Computed values

HSE03 gives 2H-SiGe (-3.6% strain along the [0001] axis, no transverse cell relaxation) a calculated band gap of 0.55 eV. Experimentally, Si0.5Ge0.5 (alloy, amorphous) has an optical gap of 1.43 eV (film, hydrogenated a-Si,Ge:H, about 50 at.% Ge, magnetron sputtered, Tauc plot).
optB88-vdW gives hexagonal WSSe (No. 187) a volume of 19.9 Å³ per atom.
rVV10 gives trigonal InScAl₂N₄ (No. 156) an electron effective mass of 0.27 electron masses.
DFT (PBE) predicts that GeWO5 (I4mm) (remark: without LO-TO splitting) has a highest zone-center phonon of 1022 cm⁻¹.
PBE+U predicts that Ca2VRuO6 (P21/c) has a lattice constant a of 5.399 Å, a lattice constant b of 5.552 Å, a lattice constant c of 9.309 Å and a β of the conventional cell of 125.1 °.
PBE+D3(BJ) predicts that trigonal HfZrS₂Se₂ (No. 156) (biaxially strained by +1.2% in the (0001) plane) has a hole mass (harmonic mean over directions) of 0.555 m_e, an energy relative to the unstrained cell of 2.683 meV/atom and a mean in-plane stress, positive in tension of 1.667 GPa.
rev-vdW-DF2 predicts that trigonal GeBi₂Sb₂Te₇ (No. 164) (uniaxially strained by -1.5% along [112̄0]) has a mean transverse strain of 0.463 %.
DFT-LDA gives Ta3N5 (Cmcm) a hole mass (harmonic mean over directions) of 0.526 m_e.